{"formula": "CdHg3S2Te2", "sg": "Amm2", "xc": "DFT-HSE06", "calculated VBM–CBM gap [eV]": 0.27}